First-principles data

NO* on Rh(100) (supercell area of 1.16 nm²) was studied in RPBE//rev-vdW-DF2 (remark: a forced packing, past saturation), where its E$_{ads}$ per adsorbate at 14.6 nm⁻² (average, negative = bound) equals -1.26 eV. Within RPBE//rev-vdW-DF2, molecularly adsorbed 1,3-cyclohexadiene on Ir (100) (1.19 nm² cell, chd: 1,3-cyclohexadiene) (remark: not checked against measurements; at best metastable in rev-vdW-DF2; a forced packing, past saturation) is found to have an E$_{ads}$ per adsorbate at 4.2 nm⁻² (average, negative = bound) of 0.37 eV and an E$_{ads}$ per adsorbate at 5.0 nm⁻² (average, negative = bound) of 1.34 eV.